At the PET-OMat-S (machine-learned potential) level, neutral interstitial Cu in trigonal Sr$_2$H$_3$I (P$\bar{3}$m1) (24-atom supercell, referenced to the pure elements) shows an E$_{form}$ of 2.02 eV.
According to SevenNet-0 (machine-learned potential), a neutral Mo vacancy (next to 3 Se and 3 Te) in Mo2SeTe3 (P3m1) (24-atom cell, from the pure elements) (remark: doubtful: it includes the strain energy of another functional's geometry) has an E$_{form}$ of 2.25 eV.
At the PBE level, a neutral Sb-on-As antisite (site 2 of 2) in trigonal Al$_3$AsSb$_2$ (P3m1) (48-atom supercell, referenced to the pure elements) (remark: doubtful) shows an E$_{form}$ of 0.48 eV.
According to r²SCAN, a neutral O vacancy (next to 3 Al) in sillimanite (Al2SiO5) (Pnma) (32-atom cell, from the pure elements) has an E$_{form}$ of 7.22 eV.
At the PBE level, a neutral C vacancy in cubic Si$_4$Ge$_3$C (P$\bar{4}$3m) (32-atom supercell, referenced to the pure elements) shows an E$_{form}$ of -0.11 eV.
According to r²SCAN, a neutral Cu vacancy in orthorhombic NiCu$_2$ (Immm) (27-atom cell, Cu-rich growth conditions) has an E$_{form}$ of 1.51 eV.
According to r2SCAN+rVV10, a neutral S self-interstitial in rhombohedral PbCdSSe (R3m) (28-atom supercell, referenced to the pure elements) has an E$_{form}$ of 1.05 eV.
According to PET-MAD-S 1.6 (machine-learned potential), a neutral Zn vacancy (next to 3 S and 1 Se) in trigonal MgZnSSe (P3m1) (48-atom supercell, referenced to the pure elements) has an E$_{form}$ of 4.22 eV.
At the MACE-MPA-0 (machine-learned potential) level, a neutral Cl vacancy in monoclinic K$_3$ClI$_2$ (C2/m) (+2.4% biaxial epitaxial strain on (11$\bar{2}$0) (ordered-phase indexing), 24-atom simulation cell, elemental phases as reference) (remark: doubtful) shows an E$_{form}$ of 3.99 eV.
At the LDA level, a neutral vanadium vacancy in orthorhombic VMoB$_4$ (Pmmm) (24-atom supercell, referenced to the pure elements) (remark: doubtful: it includes the strain energy of another functional's geometry) shows an E$_{form}$ of 1.96 eV.
According to SevenNet-l3i5 (machine-learned potential), a neutral Co-on-Si antisite (10-fold site) in CoNiSi4 (R-3m) (24-atom cell, from the pure elements) has an E$_{form}$ of 0.45 eV.
According to PBEsol, a neutral B vacancy (3-fold site) in monoclinic BaB$_2$S$_4$ (Cc) (28-atom supercell, referenced to the pure elements) has an E$_{form}$ of 2.69 eV.
According to MACE-MPA-0 (machine-learned potential), a neutral S vacancy (next to 2 Ta and 1 W) in orthorhombic Ta$_2$WReS$_8$ (Pmm2) (24-atom supercell, referenced to the pure elements) (remark: doubtful: it includes the strain energy of another functional's geometry) has an E$_{form}$ of 2.64 eV.
According to MACE-MPA-0+D3(BJ) (machine-learned potential), a neutral O vacancy (site 1 of 2) in tetragonal ScGe$_2$NbO$_8$ (I$\bar{4}$) (24-atom supercell, referenced to the pure elements) has an E$_{form}$ of 3.91 eV.
At the PBE level, a neutral In vacancy (site 1 of 3) in rhombohedral In$_3$GaO$_6$ (R3) (40-atom supercell, referenced to the pure elements) shows an E$_{form}$ of 8.12 eV.
According to r²SCAN, a neutral In vacancy (site 5 of 5) in trigonal In$_5$AlAs$_6$ (P3m1) (36-atom supercell, referenced to the pure elements) (remark: doubtful) has an E$_{form}$ of 3.76 eV.
According to optB86b-vdW, a neutral Ge-on-Co antisite (6-fold site) in cubic Ti$_4$Co$_7$Ge$_6$ (Im$\bar{3}$m) (34-atom supercell, referenced to the pure elements) (remark: doubtful: it includes the strain energy of another functional's geometry) has an E$_{form}$ of 4.62 eV.
According to PBE, neutral interstitial O in rhombohedral TaTiSi$_2$ (R$\bar{3}$m) (28-atom supercell, referenced to the pure elements) (remark: doubtful: it includes the strain energy of another functional's geometry) has an E$_{form}$ of 0.07 eV.
At the MACE-MPA-0 (machine-learned potential) level, a neutral Co vacancy in rhombohedral CoCu (R$\bar{3}$m) (32-atom cell, Co-rich growth conditions) shows an E$_{form}$ of 1.27 eV.
At the LDA level, a neutral Ta vacancy in trigonal TaNbS$_3$Se (P3m1) (24-atom supercell, referenced to the pure elements) (remark: doubtful: it includes the strain energy of another functional's geometry) shows an E$_{form}$ of 4.41 eV.
According to PET-MAD-S 1.6 (machine-learned potential), a neutral La vacancy in La2Al2I (P63/mmc) (40-atom cell, from the pure elements) has an E$_{form}$ of 2.33 eV.
At the PBE level, a neutral Al-on-Ga antisite in rhombohedral GaAlNAs (R3m) (28-atom supercell, referenced to the pure elements) shows an E$_{form}$ of -0.73 eV.
At the SevenNet-l3i5 (machine-learned potential) level, a neutral Au vacancy in CsCl-type MgAu (32-atom cell, Mg-rich growth conditions) shows an E$_{form}$ of -0.26 eV.
At the PBEsol level, a neutral Te vacancy in tetragonal PdTe (P4$_2$/m) (32-atom cell, Te-rich growth conditions) shows an E$_{form}$ of 2.39 eV.
At the PBEsol+D3(BJ) level, a neutral P-on-In antisite (site 1 of 4) in monoclinic In$_4$GaP$_3$As$_2$ (Cm) (30-atom supercell, referenced to the pure elements) (remark: doubtful: it includes the strain energy of another functional's geometry) shows an E$_{form}$ of 1.96 eV.
According to PBEsol, a neutral Bi-on-Te antisite (next to 3 Bi) in a sheet of GeBiSbTe4 (28-atom cell, from the pure elements) has an E$_{form}$ of 0.74 eV.
According to MACE-MPA-0+D3(BJ) (machine-learned potential), a neutral Se-on-Mo antisite in trigonal MoWSe$_4$ (P$\bar{3}$m1) (36-atom supercell, referenced to the pure elements) has an E$_{form}$ of 4.12 eV.
At the r²SCAN level, a neutral As vacancy in hexagonal KHgAs (P6$_3$/mmc) (24-atom supercell, referenced to the pure elements) shows an E$_{form}$ of 1.54 eV.
According to LDA, a neutral Ge self-interstitial in chalcopyrite ZnGeAs$_2$ (I$\bar{4}$2d) (32-atom supercell, referenced to the pure elements) (remark: doubtful: it includes the strain energy of another functional's geometry) has an E$_{form}$ of 2.24 eV.
At the PBE level, a neutral O interstitial in PdAu (R-3m) (32-atom cell, Pd-rich) (remark: doubtful) shows an E$_{form}$ of 1.26 eV.
According to SevenNet-l3i5+D3(BJ) (machine-learned potential), a neutral In self-interstitial in InSb (32-atom cell, In-rich growth conditions) has an E$_{form}$ of 1.23 eV.
At the SevenNet-0 (machine-learned potential) level, a neutral O vacancy (site 1 of 2) in Ga3AlO6 (R3) (40-atom cell, from the pure elements) shows an E$_{form}$ of 5.36 eV.